Computed values

- low-cristobalite SiO2(101) carrying 4.9 single (Q³) SiOH groups per 100 Å², reaction O-Ta(NtBu)(NMe2)2* + NH3 → O-Ta(NtBu)(NH2)(NMe2)* + HNMe2 (co-reactant's ligand exchange; following O-H* + Ta(NtBu)(NMe2)3 → O-Ta(NtBu)(NMe2)2* + HNMe2; the grafted Ta is bonded to one O of the surface), 1.63 nm² cell: RPBE//r2SCAN+rVV10 (remark: not checked against measurements) adsorption energy before reaction (negative if bound) 0.04 eV, reaction energy (from the separated reactants to the separated products) -0.14 eV, reaction energy (from the separated reactants to the separated products, at the best site found) -0.14 eV, reaction energy (from the separated reactants to the adsorbed products, before desorption) 0.43 eV, desorption energy of the gaseous product -0.57 eV
- (111)-oriented germanium in which every top surface atom carries one H atom, etch step (*Ge)2Ge(OH)2 + HF(g) → (*Ge)GeF(OH)2 + *GeH (HF breaking the Ge-Ge back bond; once the site has reacted with 1 H2O), 1.25 nm² cell: rev-vdW-DF2//r2SCAN+rVV10 (remark: not checked against measurements) adsorption energy before reaction (negative if bound) -0.59 eV, reaction energy (from the separated reactants to the product) -0.03 eV, reaction energy (from the separated reactants to the product, at the best site found) -0.06 eV
- Si0.5Ge0.5(100)-(2×1):Cl (one Cl per dimer atom), etch step (*Ge)(*Si)GeCl2 + HCl(g) → (*Ge)GeCl3 + *SiH (HCl breaking the Ge-Si back bond; once the site has reacted with 1 Cl2), at the Ge that starts bonded to Cl at 2.18, Cl at 2.27, Si at 2.44 and Ge at 2.52 Å, whose 2.44 Å bond breaks, 1.22 nm² cell: r2SCAN+rVV10 (remark: not checked against measurements; includes the strain of a crowded layer; one random arrangement of the alloy) adsorption energy before reaction (negative if bound) -0.18 eV, reaction energy (from the separated reactants to the product) 0.11 eV
- hydroxylated monoclinic HfO2(-111), with 2.3 terminal OH and 2.3 bridging OH per nm², reaction O-Sn(NMe2)3* + H2O → O-Sn(NMe2)2(OH)* + HNMe2 (co-reactant's ligand exchange; following O-H* + Sn(NMe2)4 → O-Sn(NMe2)3* + HNMe2; the grafted Sn is bonded to two O of the surface), 1.31 nm² cell: HSE06-D3(BJ)//r2SCAN+rVV10 (remark: not checked against measurements) adsorption energy before reaction (negative if bound) -1.27 eV, reaction energy (from the separated reactants to the separated products) -0.34 eV, reaction energy (from the separated reactants to the adsorbed products, before desorption) -0.80 eV, desorption energy of the gaseous product 0.46 eV
- hydroxylated rutile-SnO2(110) carrying 4.7 terminal OH nm⁻² and 4.7 bridging OH nm⁻², reaction O-H* + SiH3(NiPr2) → O-SiH3* + HNiPr2 (first ligand exchange), 1.29 nm² cell: r2SCAN+rVV10 (remark: not checked against measurements; sensitive to the slab's thickness) adsorption energy before reaction (negative if bound) -0.63 eV
- H:Si(100)-2×1 with both atoms of every dimer singly terminated, reaction Si-H* + Ta(NMe2)5 → Si-NMe2* + TaH(NMe2)4 (ligand's swap with surface hydrogen), 1.18 nm² cell: HSE06-D3(BJ)//r2SCAN+rVV10 with a ωB97M-V cluster correction (remark: not checked against measurements) adsorption energy before reaction (negative if bound) -0.93 eV, reaction energy (from the separated reactants to the separated products) 0.00 eV, reaction energy (from the separated reactants to the adsorbed products, before desorption) -0.13 eV, desorption energy of the gaseous product 0.13 eV
- (110)-oriented rutile TiO2 with a bare surface, ligand transfer O* + COCl2 → O-COCl* + Cl*, which hands Cl to a top Ti atom (originally bonded to 5 O), 1.15 nm² cell: rev-vdW-DF2//r2SCAN+rVV10 (remark: not checked against measurements; sensitive to the slab's thickness) adsorption energy before reaction (negative if bound) -0.72 eV, reaction energy (from the separated reactants to the product) -2.02 eV